When YNiGa₂ [Cmcm] is calculated with r2SCAN meta-GGA, the formation energy is -0.69 eV/atom.
When RaBa2Cl6 [P-3m1] is calculated with r2SCAN+rVV10, the formation energy is -2.99 eV/atom.
When VMoCo2 [Fm-3m] is calculated with GGA-PBE, the formation energy is 0.08 eV/atom.
When Tl₃SbBr₆ [P2₁/c] is calculated with GGA-PBE, the formation energy is -0.80 eV/atom.
When Na2CuO2 [Immm] is calculated with r2SCAN meta-GGA, the formation energy is -1.11 eV/atom.
We ran r2SCAN meta-GGA on MgCuAs [Pnma] and found that its formation energy is -0.43 eV/atom.
We ran GGA-PBE on Na5I4Cl [Cmc21] and found that its formation energy is -1.37 eV/atom.
When P8S19 [P1] is calculated with r2SCAN+D4, the formation energy is -0.21 eV/atom.
When (H₃O)LuF₄ [Cc] is calculated with GGA-PBE, the formation energy is -2.47 eV/atom.
We ran r2SCAN+D4 on rhombohedral SbI₃ [R3̄] and found that its formation energy is -0.37 eV/atom. In the lab, SbI3 (R-3) shows a formation enthalpy of -23 kcal/mol (BiI3 type, 298 K).
When NaOH·4H₂O [Imm2] is calculated with r2SCAN+rVV10, the formation energy is -1.15 eV/atom.
When YNiF₇ [P2₁] is calculated with r2SCAN meta-GGA, the formation energy is -2.90 eV/atom.
We ran r2SCAN meta-GGA on Ta₃Ni₄Bi₂ [I4/mmm] and found that its formation energy is -0.08 eV/atom.
We ran r2SCAN meta-GGA on CsUO₃Cl [C2/m] and found that its formation energy is -2.92 eV/atom.
When YMnRu [Imma] is calculated with r2SCAN meta-GGA, the formation energy is -0.29 eV/atom.
When LiYb2Pb [Fm-3m] is calculated with r2SCAN meta-GGA, the formation energy is -0.45 eV/atom.
We ran r2SCAN+rVV10 on SrZr₂N₂I₄ [P2₁/m] and found that its formation energy is -1.71 eV/atom.
We ran GGA-PBE on CsNaO [P4/nmm] and found that its formation energy is -1.05 eV/atom.
We ran r2SCAN meta-GGA on Ca₂Ni₂Zn₁₅ [R3̄m] and found that its formation energy is -0.20 eV/atom.
We ran r2SCAN+rVV10 on BaMg4GeAs2 [R-3m] and found that its formation energy is -0.85 eV/atom.
When RuReBr₂Cl₄ [C2/m] is calculated with r2SCAN meta-GGA, the formation energy is -0.65 eV/atom.
When GaTaCl₆ [R3] is calculated with r2SCAN+rVV10, the formation energy is -1.45 eV/atom.
We ran GGA-PBE on ReB [Pmma] and found that its formation energy is 0.00 eV/atom.
We ran r2SCAN meta-GGA on Sr₂FeNbO₆ [Fm3̄m] and found that its formation energy is -2.86 eV/atom.